Calculated properties

When ordered Ge₀.₁Si₀.₉ (R3m) is calculated with GGA-PBEsol, the hole mass (harmonic mean over directions) is 0.200 m_e.

When PtRu₂Ni (P6̄m2) is calculated with PET-OMat-S (machine-learned potential) (remark: without LO-TO splitting), the highest zone-center phonon is 254 cm⁻¹.

We ran MACE-MPA-0 (machine-learned potential) on ordered TlGaSe₀.₅Te₁.₅ (Fmm2) (+1.5% uniaxial strain along [100]) and found that its volume is 31.9 Å³ per atom.

When ScGaO₃ (R3c) (on the lattice of ScAlO3) is calculated with GGA-PBE, the hole mass (harmonic mean over directions) is 1.907 m_e.

When SrCa4S5 (R-3m) (on the lattice of SrCd4S5) is calculated with GGA-PBEsol, the mean distance to the nearest neighbour is 2.747 Å and the mean distance from the Ca site to its 6 nearest neighbours is 2.736 Å.

We ran GGA-PBE on a two-dimensional crystal of ordered Hf₀.₇₅Ti₀.₂₅SeTe (remark: doubtful) and found that its work function is 4.88 eV.

When antiperovskite ZnCNi₃ (on the lattice of MgCNi3) is calculated with GGA-PBEsol, the magnetic moment is 0.00 μB per atom.

When Sn3N4 (I-43d) is calculated with GGA-PBE, the theoretical smallest direct gap is 0.340 eV. In the lab, Sn3N4 (γ, spinel, Fd-3m) shows a band gap of 1.6 eV (direct, approximate).

We ran MACE-MPA-0+D3(BJ) (machine-learned potential) on strontium hafnate (P4/mbm) and found that its volume is 13.7 Å³ per atom.

When Pd₂AuIn (Fm3̄m) is calculated with GGA-PBE, the lattice constant a is 6.503 Å, the density is 12.67 g/cm³ and the mean distance to the nearest neighbour is 2.816 Å.

We ran GGA-PBEsol on tetragonal SRO (I4/mcm) (-2.4% biaxial strain in the (100) plane) and found that its density of states within about 0.2 eV of the Fermi level is 0.598 states/eV per atom, its spin polarisation near the Fermi level is -18.04 % and its largest spin moment on one atom is 1.071 μB. In the lab, unstrained SrRuO3 (perovskite, Pnma) shows an ordered moment of 1.4 μB (for Ru, neutron diffraction).

When ordered Hf₀.₂₅Zr₀.₇₅O₂ (P4̄m2) (+2.25% shear strain between [001] and [110]) is calculated with PBE0@PBE, the theoretical band gap is 6.88 eV.